Computed values

Crystal	Symmetry	System	Theory	Result
alpha-Bi2SeO5	-	+4.5% biaxial strain in the (010) plane	HSE06+D3(BJ)	theoretical bandgap 4.3 eV
Co2Mg	Fd-3m, No. 227	spins parallel	EV93	magnetic moment per atom 1.0 Bohr magnetons per atom
AlIn5YN7	R3m, No. 160	+1% biaxial strain in the (0001) plane	DFT (PBEsol)	E(ε) − E(0) 2.843 meV atom⁻¹; mean in-plane stress σ∥ (positive = tensile) 3.860 GPa
MoCa2SrN4	Pmn2_1, No. 31	at 8 GPa	N12	theoretical minimum direct energy gap 2.651 eV